First-principles data

* FrAlGe [No. 129]: PBEsol lowest optical phonon frequency at Γ (imaginary shown as negative) 39.95 cm^-1
* Ru3Pt2Ag [No. 8]: PBEsol lowest optical phonon frequency at Γ (imaginary shown as negative) 72.07 cm^-1
* SrCuInSe3 [P21/m]: PBEsol lowest optical phonon frequency at Γ (imaginary shown as negative) 41.01 cm^-1
* Zr4PtAg [No. 123]: PET-MAD-S 1.6 (machine-learned potential) lowest optical phonon frequency at Γ (imaginary shown as negative) 71.17 cm^-1
* Pb4Cd2S3Se3 [No. 12]: PBEsol lowest optical phonon frequency at Γ (imaginary shown as negative) -34.51 cm^-1
* Y3AuAl3Si2 [No. 189]: SevenNet-l3i5 (machine-learned potential) lowest optical phonon frequency at Γ (imaginary shown as negative) 73.10 cm^-1
* SrRhCoAs2 [No. 119]: PBEsol lowest optical phonon frequency at Γ (imaginary shown as negative) 106.0 cm^-1
* Ba3Pd2Ga2 [Immm]: PBEsol lowest optical phonon frequency at Γ (imaginary shown as negative) 45.70 cm^-1
* BaSrCdAs2 [No. 36]: PBEsol lowest optical phonon frequency at Γ (imaginary shown as negative) 61.38 cm^-1
* MoInO4 [No. 14]: PBEsol lowest optical phonon frequency at Γ (imaginary shown as negative) 59.55 cm^-1
* Zn3S2Te [No. 44]: SevenNet-0 (machine-learned potential) lowest optical phonon frequency at Γ (imaginary shown as negative) 61.36 cm^-1
* BaIr4Ge6 [No. 121]: PBEsol lowest optical phonon frequency at Γ (imaginary shown as negative) 83.21 cm^-1
* Ti2VCN2 [No. 139]: SevenNet-0 (machine-learned potential) lowest optical phonon frequency at Γ (imaginary shown as negative) 138.9 cm^-1
* La2YCu3O6 [C2/m]: SevenNet-0 (machine-learned potential) lowest optical phonon frequency at Γ (imaginary shown as negative) 65.59 cm^-1
* AlTiSiN [No. 186]: MACE-MPA-0 (machine-learned potential) (remark: doubtful: it relaxed to a cell whose proportions differ from the given one's by over 8%) lowest optical phonon frequency at Γ (imaginary shown as negative) 27.36 cm^-1
* TaMoReSe6 [No. 8]: rVV10 lowest optical phonon frequency at Γ (imaginary shown as negative) 80.70 cm^-1
* MnRuNiAl [F-43m]: MACE-MPA-0 (machine-learned potential) lowest optical phonon frequency at Γ (imaginary shown as negative) 192.7 cm^-1
* BeAg2I4 [No. 121]: PBEsol lowest optical phonon frequency at Γ (imaginary shown as negative) 30.10 cm^-1
* AgBSe2 [No. 122]: PBEsol lowest optical phonon frequency at Γ (imaginary shown as negative) 22.42 cm^-1
* Sc4HfRu [No. 123]: PBEsol lowest optical phonon frequency at Γ (imaginary shown as negative) 58.48 cm^-1
* Ti4C2SbP [P-6m2]: PBEsol lowest optical phonon frequency at Γ (imaginary shown as negative) 94.71 cm^-1
* CuGa2AsTe2 [No. 119]: PBEsol lowest optical phonon frequency at Γ (imaginary shown as negative) 50.71 cm^-1
* WNi8 [No. 139]: PBEsol lowest optical phonon frequency at Γ (imaginary shown as negative) 152.1 cm^-1
* PdFeTe2 [No. 164]: PBEsol lowest optical phonon frequency at Γ (imaginary shown as negative) 75.30 cm^-1